Calculated properties

| formula | space group | system | functional | remark | result |
|---|---|---|---|---|---|
| tetragonal LiBe2GaTe4 | I-42m | - | DD-r2SCANH with spin-orbit coupling | - | calculated band-gap energy 2.06 eV |
| orthorhombic Ti2VO5 | Cmcm | - | r2SCAN+U | - | heat of formation -3.02 eV/atom |
| Sr2OTe | P4/nmm | - | HSEsol | - | volume 26.3 Å³ per atom |
| tetragonal HgBeTe2 | I-42d | - | Boltzmann equation in r2SCAN+rVV10 | - | wave-like tunneling fraction of the lattice thermal conductivity at 300 K from the Boltzmann transport equation with r2SCAN 5.22 %; maximum-to-minimum directional phonon thermal conductivity ratio at 300 K from vdW-corrected r²SCAN 1.12; vdW-corrected r2SCAN phonon thermal conductivity κ_ph in the direction of poorest heat conduction at 300 K 1.57 W/m·K; average frequency-normalised phonon broadening at 300 K from r2SCAN including dispersion interactions 2.4 %; isotropic average of the lattice thermal conductivity tensor at 300 K (Boltzmann transport, r2SCAN meta-GGA) 1.69 W/m·K |
| orthorhombic Sc3Ni2Zn9 | Immm | - | r2SCAN, from the optical spectrum | - | plasma frequency ω_p of the free electrons 4.14 eV |
| tetragonal MgSc2S3 | I4/mmm | - | DFT (r2SCAN) | - | D_calc 3.29 g/cm³; energy relative to competing phases 37 meV/atom; E_coh 5.04 eV/atom; electronic DOS g(E_F) 0.33 per eV per atom |
| CaYO(BO3) | Pnma | - | perturbation theory (r2SCAN) | - | AMSET input high-frequency relative permittivity 3.1 |
| L12 TaRh3 | Pm-3m | (221) surface | DFT (r2SCAN) | - | surface energy γ 2.83 J m-2 |
| rhombohedral Sn4As3 | R-3m | - | r2SCAN+rVV10 | - | D_calc 6.64 g/cm³; energy relative to competing phases -9 meV/atom; E_coh 3.36 eV/atom; electronic DOS g(E_F) 0.26 per eV per atom |
| orthorhombic PdSi | - | - | r2SCAN with the coupling to phonons | - | linear specific heat coefficient at the r2SCAN level 1.60 mJ/(mol K²) |
| orthorhombic Ag2ZnIn2S5 | C222_1 | - | hybrid DFT (HSE06) | - | calculated band-gap energy 1.73 eV |
| tetragonal ordered ZnTe0.5S0.5 | I-42d | - | DFT (r2SCAN) | - | heat of formation -0.74 eV/atom |
| Th3OsSe2 | C2/m | - | DFT (r2SCAN) | - | heat of formation -1.39 eV/atom |
| YCu2ScTe4 | P2/m | - | DFT (r2SCAN) | - | volume 27.3 Å³ per atom |
| orthorhombic CaFeOSe | Pnma | - | a symmetry test for piezoelectricity | - | maximum thickness-extensional electromechanical coupling k_t² 0.0 %; d_33,max 0.0 pC/N; magnitude of the longitudinal piezoelectric coefficient d_33 along c 0.0 pC/N; highest longitudinal piezoelectric stress constant 0.00 C/m²; largest transverse piezoelectric stress coefficient e31,f of a film clamped in plane 0.00 C/m²; maximum piezoelectric voltage constant g_33 0.0 mV m/N |
| monoclinic La3Ga3Al | C2/m | - | r2SCAN+rVV10, for the best-conducting or the mean polarisation | above a zero of ε1 at 0.64 eV that is too damped to count | ħω_p of the lowest plasmon (most conductive polarisation or polarisation average) 12.62 eV |
| monoclinic Lu4Al2O9 | P2_1/c | - | r2SCAN0, of the electrons alone, at long wavelengths | - | birefringence Δn 0.029; index of refraction (n) 1.796 |
| trigonal CuScS2 | P3m1 | - | r2SCANh | - | electronic part of the relative permittivity (ε_el) 8.13; lowest optical phonon frequency at Γ 98 1/cm; highest optical phonon frequency for q → 0 including the nonanalytic term 403 1/cm |
| monoclinic Ba2SrY2Cu2PtO10 | C2/m | - | r2SCAN+U | - | net magnetization 0.00 μB/atom |
| Cs2AsTe3 | P21/c | - | hybrid DFT (HSE06) | - | calculated band-gap energy 1.42 eV |
| monoclinic Na2ZrS3 | C2/m | - | DFT (r2SCAN) | - | volume 21.0 Å³ per atom |
| CaGeO3 | Pbca | - | hybrid DFT (HSE06) | - | calculated direct gap E_g^dir 5.10 eV |
| tetragonal Na6WN4 | P4_2/nmc | - | HSE06+D3 | - | heat of formation -0.39 eV/atom |
| MnAu3Al | P21/m | - | DFT (r2SCAN) | - | net magnetization 0.00 μB/atom |